First-principles data

[r2SCAN+rVV10] F-Si(100) surface (2×1, 1 F on each dimer atom), etch step F2(g) → F (on a further Si) + F (on the site's neighbour Si), with the surface's As-Si and Si-Si parted (the first reaction of F2 near the Si-Si back bond of (*Si)2(*SiF)SiF; doped with As; As in place of a subsurface Si, two bonds from the site), in-plane cell area of 1.18 nm² (remark: a state is metallic, and so sensitive to the k-mesh; for very heavy doping, and the dopant's effect is uncertain by about 0.1 eV): ΔZPE of reaction, from isolated reactants to product = 0.06 eV
[r2SCAN+rVV10] otherwise H-covered Ge(001)-2×1, reaction SiH3* + H* → SiH2* + H2(g) (elimination from an adsorbed fragment; the group's H leaves with the other site's H) at neighbouring atoms of two dimers in one row (Ge-SiH3 and Ge-H), 2.56 nm² cell (remark: the path's product lies well above the lowest): change in zero-point energy on reaction to the separated products = -0.15 eV
[r2SCAN+rVV10] Mo(110) + 0.9 Br nm⁻² (terrace), etch step *Mo + *Br → MoBr(g) (the Mo is an adatom, and takes Br from the terrace), cell area 1.12 nm² (remark: the open-shell product is less sure): zero-point vibrational energy correction to the reaction energy, final state the separated products = -0.04 eV
[r2SCAN+rVV10] amorphous Si₄₄O₆₆ cell representing SiOₓ at x = 1.5, reaction Si-O + H2O → Si-OH + H-O of one molecule with one Si-O bond, attack on Si bonded to 4 O, cleaving one typical 1.6 Å bond to O that bridges 2 Si at 156° (remark: the glass is a bond-switching model; the attacked bond doesn't fully break): ZPE correction to the reaction energy (from the gas-phase molecule and pristine glass) = 0.13 eV